Within DFT (PBEsol), Al4Rh4Ir4CdMg3 (P-43m) is found to have an excess enthalpy over a mechanical mixture of F-43m MgIrRhAl and F-43m CdIrRhAl of 0.329 meV per atom.